r²SCAN predicts that Fe2CoGe (P4/mmm) (remark: doubtful) has a K0 of 140 GPa. GGA-PBEsol predicts that Pt3Ti2 (I4/mmm) has a K0 of 228 GPa. GGA-PBEsol predicts that In3AlS2Se4 (P1) has a K0 of 24 GPa. GGA-PBEsol gives cubic antiperovskite Mg3NSb a K0 of 84 GPa. GGA-PBEsol predicts that Cd2RbBO3Br2 (R32) has a K0 of 24 GPa. GGA-PBEsol gives Zn3CaGe (P4mm) a K0 of 67 GPa. GGA-PBEsol predicts that Rh2Ti5Ta (P-4m2) has a K0 of 175 GPa. HSE predicts that V5Zn (Cmmm) has a K0 of 180 GPa. GGA-PBEsol predicts that SnInSrH (P3m1) has a K0 of 40 GPa. GGA-PBEsol predicts that Cu2MgGeTeSe3 (Cm) has a K0 of 60 GPa. DFT-LDA gives RbAg3Te2 (P-3m1) (remark: doubtful: it relaxed to a cell whose proportions differ from the given one's by over 8%) a K0 of 22 GPa. HSE predicts that ZnTiZrN (P2/m) has a K0 of 137 GPa.